1. amorphous SiO2 with 4.1 OH per nm², reaction O-H* + Hf(NMe2)4 → O-Hf(NMe2)3* + HNMe2 (Hf(NMe2)4 = tetrakis(dimethylamido)hafnium) at a full inhibitor layer of octylphosphonic acid (bound by OctPO3H2 + OH* → PC8H18O3* + H2O; 4.1 per nm²), less one molecule per cell,, 1.45 nm² cell, gas at 10 Pa: transition-state theory on optB88-vdW//r2SCAN+rVV10 (remark: not checked against measurements; an unconfirmed saddle; one patch of a glass that a learned potential made; the reference layer relaxed to a lower form; the slab has a lower form; with estimated vibrations) log10 of the rate constant of the reaction from the adsorbed state in s⁻¹ (250 °C) 0.3